Simulation summary

compound	symmetry	case	functional	remark	result
theta-Al2O3	C2/m	Hf on Al's site next to N on O's site, charge -1, spin 1/2, on the Al site with 6 O at a mean 1.93 Å and the O site with 4 Al at a mean 1.93 Å, about Cs symmetry, nucleus: O with 2 Al at 1.75 to 1.80 Å and 1 Hf at 2.04 Å, 2.04 Å from the atom with the most spin, mean of 2 alike	HSE06 hybrid DFT	-	Fermi contact hyperfine coupling a_iso of ¹⁷O -35.3 MHz; A_dip(¹⁷O) (A∥ = A_iso + 2A_dip) -8.14 MHz; ¹⁷O CQ -1.60 MHz; η 0.64; spin density integrated over the atom's Voronoi cell 0.077 electrons; site-projected net spin of s character (PAW sphere) 0.004 electrons
[TaO(C7H4O3)(OH)2(H2O)]⁻ dissolved in water	-	octahedral, singlet, ligand bound by 1 carboxyl O and 1 phenolic O; ligand, in any protonation state: salicylate	B3LYP-D4/C-PCM with 12 explicit outer waters	-	no. of H-bonds accepted from outer H₂O 5
short-circuited Pt(001)/PbZr0.5Ti0.5O3(001)/Pt(001) capacitor with a tetragonal P4mm film	-	16 cation planes thick, ending in (Zr,Ti)O2 below and PbO above, ordered alloy, fcc Pt strained to fit the film, abrupt single-domain model, polarized away from the top interface	PBEsol on r²SCAN+rVV10 geometries	the same calculation in HSE06 missed its lab check	φBn at the interface where P points from the electrode into the film 1.73 eV; electron injection barrier at the electrode to which the polarization points 0.71 eV; hole injection barrier at the electrode from which the polarization points away 0.68 eV; Φp (P pointing toward the interface) 1.70 eV
gaseous PBr2	-	name: phosphorus dibromide	G0W0@ωB97X-D3(BJ)//ωB97X-D3(BJ)	not checked against measurements	BE of occupied level 1 (levels counted from the highest, degeneracies grouped) 8.8 eV; BE of occupied level 2 (levels counted from the highest, degeneracies grouped) 10.7 eV; BE of occupied level 3 (levels counted from the highest, degeneracies grouped) 10.9 eV; BE of occupied level 4 (levels counted from the highest, degeneracies grouped) 11.5 eV; BE of occupied level 5 (levels counted from the highest, degeneracies grouped) 12.1 eV; BE of occupied level 6 (levels counted from the highest, degeneracies grouped) 12.9 eV
the reaction TiCpCl3* → TiCpCl2* + Cl* on Si-terminated C54-TiSi2(111) precovered with 3.3 (Cp) per nm²	-	1.82 nm² cell	harmonic transition-state theory on RPBE//rev-vdW-DF2	only an estimate, as no saddle converged; may be too fast, as any rise to the separated fragments isn't counted; the reactant is unbound in this method, so this means little	log10 kf(200 °C) in s⁻¹ 7.5; log10 kf(300 °C) in s⁻¹ 8.5; log10 kf(400 °C) in s⁻¹ 9.2
Si(100)-(2×1), with one NH2 and one H on each dimer, and every NH2 on the same side of the row	-	band of the scissor of NH2 bonded to Hf and Si (one mode per cell) at the reacting site after the step N-H* + HfCl4 → N-HfCl3* + HCl, 1.2 nm² cell	DFT (PBEsol)	not checked against measurements; the product may have lower forms	IR intensity per cell with the field normal to the surface 1.6 km/mol
AlGa7As8	F-43m	Rh(Al) center, ordered alloy, chemical potentials referenced to the elemental phases	HSE06 hybrid DFT	a hybrid suits this metal reservoir poorly; not checked against measurements	defect formation energy at the valence band maximum (q = -1) 2.92 eV; defect formation energy at the valence band maximum (q = -2) 4.36 eV
aqueous Al-As scission with HCl as the etching species (AlCl2(H2O)-AsH2 cluster for AlAs)	-	with 3 additional explicit waters, etchant as a preformed complex at 1 M, direct adduct-free alternative to the lowest pathway located	LC-ωPBE-D3(BJ)/SMD//B3LYP-D4	this method missed its lab check; the metal has fewer neighbors than in many solids, so may react far more easily than its film; the metal may hold too few waters; ωB97M-V's barriers on metals are below measured ones	Gibbs free energy barrier at 25 °C (largest rise from the reactants or any preceding minimum) 52.4 kJ/mol
reaction AlI3* → AlI2* + I* on Al-terminated θ-CuAl2(001) precovered with 3.8 (Cp) per nm²	-	supercell area of 1.83 nm²	rev-vdW-DF2	this method missed its lab check on clean surfaces' barriers; the search may have missed a lower arrangement of the layer; no saddle, and the path may rise further	energy of the highest point on the proposed path relative to the gas-phase reactant 0.31 eV
clean (10-10) surface of β-Si3N4	-	O atom (in C5H7O2; bonded to C, and to Si of the surface; one of 2 alike) of reacted acetylacetone (enol) (split into C5H7O2 (on Si) and H (on N)), coverage = 0.76/nm2	r²SCAN on r²SCAN+rVV10 geometries	other products may be lower	O Bader charge (ground state) -1.38 e
Zr at the Cu Σ11 (332) symmetric tilt GB with [1-10] tilt axis (fcc)	-	replacing Cu at the most compressed boundary site, coverage of one solute atom per 1.20 nm²	r2SCAN meta-GGA	this method missed its lab check	ΔE_seg (bulk Cu substitutional reference, negative = exothermic segregation) -0.07 eV
Ni(CH2CHCH2)2* on Al/Ni-terminated NiAl(110) precovered with 12.8 Al*/nm²	-	supercell area of 0.94 nm²	rev-vdW-DF2	this method missed its lab check on clean surfaces; the surface itself rearranges	adsorption energy (negative values indicate binding) -1.99 eV
gas-phase reaction CoCp2 + Si(OCH3)(OSiH3)3 → Co(CH3O)Cp + Si(OSiH3)3(cyclo[CHCHCHCHCH])	-	second reactant: a molecular model of a methoxy group; surface modeled: silica	ωB97X-D3(BJ)	-	entropy of reaction at 298 K and 1 bar 20.4 J/(mol K); reaction zero-point energy change ΔE_ZPE -2.0 kJ/mol
one Cd atom on free-standing monolayer 1T-SnS2 with two S vacancies, one in each face and as close as they can be	-	where it lands	r²SCAN+rVV10	-	atoms-in-molecules (AIM) charge on Cd 0.55 e; site-projected moment of Cd (Hirshfeld scheme) 0.00 Bohr magnetons; net spin magnetization 0.0 Bohr magnetons; d_min(Cd–S) 2.63 Å; d_min(Cd–Sn) 2.90 Å
hydroxylated m-ZrO2(-111) slab with 4.5 bridge-bonded OH per nm² of surface	-	Pt atom (bonded to 8 C) of intact adsorbed Pt(MeCp)Me3, coverage = 0.75/nm2	HSE06 ΔSCF on r²SCAN+rVV10 geometries	not checked against measurements; less sure for a transition metal in a compound	core-level Pt 4f7/2 binding-energy shift (relative to Pt bonded to 8 C in gaseous Pt(MeCp)Me3) -0.61 eV
wurtzite AlN	P63mc	Mn on Al's site, charge -1, spin 5/2, about C3v symmetry, nucleus: Al with 4 N at 1.84 to 1.91 Å, 3.08 Å from the atom with the most spin, mean of 3 alike	PBEsol on HSE06 geometries	the isotropic part lacks core polarization	a_iso(²⁷Al) 2.54 MHz; ²⁷Al anisotropic hyperfine constant b (A∥ = a + 2b) 0.57 MHz
cubic yttrium sesquioxide	Ia-3	(Al(Y)–O(i)) defect complex, charge -2, C1 symmetry, local vibrational mode: the highest of 5, shared by the defect's O and Al	r2SCAN meta-GGA	-	fraction of the mode's kinetic energy localized on the defect's O atom 0.68; fraction of the mode's kinetic energy localized on the defect's Al atom 0.18; modal KE fraction (O neighbour, 1.80 Å from defect Al) 0.03; modal KE fraction (O neighbour, 1.79 Å from defect Al) 0.03; modal KE fraction (O neighbour, 1.83 Å from defect Al) 0.03; angle of the mode eigenvector to a ⟨111⟩ axis at the defect's oxygen atom 9 deg
non-crystalline In-Zn oxide of metal composition In:Zn = 2:1	-	In atom (bonded to 6 O; 2.97 Å from the defect) at interstitial H (charge -1; as H on metal; nearest metals In at 1.9 Å, In at 2.0 Å, Zn at 2.5 Å, Zn at 2.8 Å and In at 3.0 Å)	LAK on r²SCAN geometries	such values missed their lab check, which had only other elements; a learned potential made the glass; usually not the lowest form at this charge	indium-115 quadrupolar coupling C_Q 200 MHz
a-InGaZnO (In:Ga:Zn = 3:2:1)	-	O atom (neighbours Ga at 1.88 Å (which has 5 O), Zn at 1.98 Å (4 O), In at 2.12 Å (6 O), Ga at 2.22 Å (5 O)), defect-free quenched configuration #4, spectral broadening 1 eV, measured ZnO peak used as the energy calibration standard	r²SCAN with half a core hole	such values missed their lab check; a learned potential made the glass	onset energy of the oxygen K-edge NEXAFS spectrum at the 0.25 Mb level 532.50 eV; O K-edge absorption centroid position in the 528–548 eV window 539.32 eV; energy of the 1st of 3 peaks in the oxygen K-edge X-ray absorption spectrum 534.9 eV; energy of the 2nd of 3 maxima in the oxygen K-edge X-ray absorption spectrum 538.9 eV; oxygen K-edge NEXAFS peak position (3rd peak out of 3) 543.7 eV
Pd impurity at the (11-22) symmetric tilt boundary with [1-100] tilt axis in hexagonal close-packed Ru	-	most energetically favourable site, 1 impurity atom per 0.95 nm²	r2SCAN meta-GGA	-	smallest Pd-Ru spacing around the Pd solute 2.65 Å; atoms-in-molecules (AIM) charge of the Pd solute atom -0.29 e; Voronoi polyhedral volume of the Pd solute atom 14.6 Å3
aqueous cleavage of the Si-Si bond of Si(OH)3-SiH2BH3⁻ (a cluster model of boron-doped silicon) by water	-	+3 explicit H2O, pure H2O, associative	ωB97M-V/C-PCM//B3LYP-D4	this method missed its lab check; the change with temperature is unreliable	log10 of the Eyring rate constant per bond (s⁻¹) in pure water at 80 °C -13.2; log10 of the Eyring rate constant per bond (s⁻¹) in pure water at 160 °C -10.2
hafnium zirconate (HfZrO4)	Pc	S(O) center, O position, neighbour shell 2 Hf + 1 Zr averaging 2.11 Å, spin moment 0 μB at q = +4, 1 μB at q = +3, metastable at q = +4	HSE06 hybrid DFT	it has rearranged away from the named sites; one charge is never the lowest (negative U); such values missed their lab check	luminescence band width at 0 K for capture of an electron by the defect with charge +4 0.56 eV
CH3O adsorbed on Ir(111) precovered with 9.7 O per nm²	-	1.03 nm² cell	rev-vdW-DF2	this method missed its lab check on clean surfaces; the layer rearranges into a higher form than its reference, and a lower one may exist; the search may have missed a lower arrangement of the layer	ΔEf (vs. CH4(g), H2O(g), H2(g)) 1.62 eV; change in adsorption energy relative to the clean surface (positive = weaker binding) 0.49 eV
otherwise clean GaP(110) surface	-	reaction PH3(g) + Cl* → PH2* + HCl(g) (exchange with a surface group; the molecule's H atom bonds to the surface group's Cl atom, and the rest of the molecule stays on the surface) at a surface Ga atom, H adsorbed on a neighboring P atom, simulation cell of 1.25 nm²	HSE06-D3(BJ)//r²SCAN+rVV10	not checked against measurements	reactant adsorption energy (negative if bound) -1.29 eV; overall reaction energy ΔE (isolated reactants → isolated products) 0.90 eV; net energy change for adsorption plus surface reaction, starting from separated reactants and excluding product desorption 0.42 eV; E_des of the gas-phase product 0.48 eV